DFT results

LaPdP (P63/mmc), Pt substituting for Pd, 1 in 8; PBEsol (remark: doubtful); density of states within about 0.4 eV of the Fermi energy 0.397 states/eV per atom
Sr5Ca (P4/mmm, #123), (101) surface, film thickness 13.2 Å; r2SCAN; work function φ 2.5 eV